| Formula | Symmetry | Case | Theory | Remark | Specific surface energy [J/m2] |
|---|---|---|---|---|---|
| (10-11)-oriented rhombohedral Co2Ni2Cu surface | R-3m, no. 166 | 6.4 Å thick film | EAM (force field) | - | 2.06 |
| (11-20)-oriented rhombohedral sodium bismuth disulfide surface | R-3m, no. 166 | 12.0 Å thick film | MACE-MPA-0 (machine-learned potential) | - | 0.40 |
| AlPO4 | P21 | (001) surface, 4.5 Å film | SevenNet-l3i5 (machine-learned potential) | - | 0.45 |
| (11-20)-oriented hexagonal CrMoCN surface | P-6m2, no. 187 | 6.9 Å thick film | DFT-PBE | doubtful: it includes the strain energy of another functional's geometry | 3.00 |
| (010)-oriented orthorhombic ZrHfO4 surface | Pmmn, no. 59 | 3.5 Å thick film | MACE-MPA-0 (machine-learned potential) | - | 0.83 |
| (11-20)-oriented rhombohedral PbMgSe2 surface | R-3m, no. 166 | 4.1 Å thick film | WC | doubtful: it includes the strain energy of another functional's geometry | 0.39 |
| (11-20)-oriented trigonal HgSiN2 surface | P3m1, no. 156 | 7.8 Å thick film | PET-OMat-S (machine-learned potential) | doubtful: the cells may differ in a second way, such as a distortion that only some of them made, so their differences needn't come from the stated change | -0.68 |
| (010)-oriented monoclinic In2AlPAs2 surface | Cm, no. 8 | 8.4 Å thick film | MACE-MPA-0 (machine-learned potential) | - | 0.53 |
| (010)-oriented orthorhombic SnSiO4 surface | Cmmm, no. 65 | 6.5 Å thick film | DFT-PBE | - | 0.87 |
| (001)-oriented monoclinic Ru2Sb2TeS surface | P21, no. 4 | 12.0 Å thick film | PET-OMat-S (machine-learned potential) | - | 1.37 |
| (100)-oriented rutile tin(IV) oxide surface | P42/mnm, no. 136 | 11.9 Å thick film | PET-OMat-S (machine-learned potential) | - | 1.11 |
| (010)-oriented orthorhombic Ga2InP2As surface | Imm2, no. 44 | 6.0 Å thick film | DFT-r2SCAN | - | 0.88 |
| orthorhombic TiNiSi | Pnma | (010) surface, 7.3 Å film | DFT-r2SCAN | doubtful: it includes the strain energy of another functional's geometry | 2.74 |
| (110)-oriented L10 NiPt surface | P4/mmm, no. 123 | 11.5 Å thick film | DFT-PBE | - | 2.01 |
| (11-20)-oriented w-indium mononitride surface | - | 7.1 Å thick film | DFT-PBE | doubtful: it includes the strain energy of another functional's geometry | 1.30 |
| (001)-oriented orthorhombic CdBiS2Cl surface | Pnma, no. 62 | 12.5 Å thick film | DFT-PBEsol | - | 0.46 |
| Hf2TaNbC4 | C2/m | (010) surface, 6.4 Å film | DFT-PBE | - | 3.35 |
| (11-20)-oriented rhombohedral Y3AlN4 surface | R-3m, no. 166 | 5.0 Å thick film | DFT-PBEsol | - | 2.39 |
| ZrGeSb | P4/nmm | (100) surface, 9.5 Å film | WC | doubtful: it includes the strain energy of another functional's geometry | 1.51 |
| (010)-oriented monoclinic SnSi2CGe2 surface | Cm, no. 8 | 5.5 Å thick film | DFT-PBE | - | 0.81 |
| (010)-oriented orthorhombic W3Mo2 surface | Fmmm, no. 69 | 6.8 Å thick film | DFT-r2SCAN | doubtful: it includes the strain energy of another functional's geometry | 3.43 |
| (11-20)-oriented trigonal InAlPAs surface | P3m1, no. 156 | 6.1 Å thick film | DFT-PBEsol | - | 0.71 |
| (100)-oriented orthorhombic Zn2SeTe surface | Pmn21, no. 31 | 4.1 Å thick film | DFT-PBEsol | - | 0.27 |
| (100)-oriented tetragonal GdNiSi surface | P4/nmm, no. 129 | 6.0 Å thick film | PET-OMat-S (machine-learned potential) | - | 1.15 |